## SiGe2N4 (space group P21/m), +1.5% biaxial (001) strain at constant perpendicular cell length
DFT (LDA) results
elastic strain energy: 7.751 meV/atom
average in-plane stress (σxx + σyy)/2 (tensile > 0): 7.119 GPa

## Ta3Ti2HfN6 (space group Pmm2), +1.5% [001] uniaxial strain, lateral dimensions fixed
CHGNet 0.3.0 (machine-learned potential) results
elastic strain energy: 2.132 meV/atom
uniaxial stress (+ tensile, − compressive): 4.326 GPa

## ordered Ga0.5Al0.5Sb (space group P-4m2), +3% [110] uniaxial strain, lateral dimensions fixed
DFT-PBE results
elastic strain energy: 6.165 meV/atom
uniaxial stress (+ tensile, − compressive): 2.162 GPa

## Mo2TaZr2Hf (space group Imm2), (001) plane strained biaxially by -1.5%
SevenNet-l3i5 (machine-learned potential) results
elastic strain energy: 4.995 meV/atom
average in-plane stress (σxx + σyy)/2 (tensile > 0): -2.784 GPa

## Al3AgLi2O6 (space group C2/m), -2.4% biaxial (001) strain at constant perpendicular cell length
DFT-PBE results
elastic strain energy: 12.09 meV/atom
average in-plane stress (σxx + σyy)/2 (tensile > 0): -8.516 GPa

## cubic ZrBaO3, +0.75% uniaxial strain parallel to [001]
DFT-PBE results
elastic strain energy: 0.609 meV/atom
uniaxial stress (+ tensile, − compressive): 1.863 GPa

## CaF2 (space group Fm-3m), -1.5% uniaxial strain along [110]
DFT-r2SCAN results
elastic strain energy: 1.174 meV/atom
uniaxial stress (+ tensile, − compressive): -1.602 GPa

## MoW2Si6 (space group C222), (001) plane strained biaxially by +0.8%
PET-MAD-S 1.6 (machine-learned potential) results
elastic strain energy: 2.085 meV/atom
average in-plane stress (σxx + σyy)/2 (tensile > 0): 3.102 GPa